First-principles data

formula  space group  system  theory  isotropic part of the nitrogen-14 hyperfine tensor [MHz]  dipolar hyperfine coupling T of ¹⁴N (A∥ = A_iso + 2T) [MHz]  quadrupolar coupling constant CQ for nitrogen-14 [MHz]  Voronoi spin population of the atom [electrons]
wurtzite AlN  P6₃mc  substitutional Na on the Al site, charge +1, spin 3/2, about C3v symmetry, nucleus: N with 4 Al at 1.87 to 1.90 Å, 2.85 Å from the atom with the most spin, mean of 6 alike  DD-PBE0 on HSE06 geometries  1.00  0.89  -0.07  0.045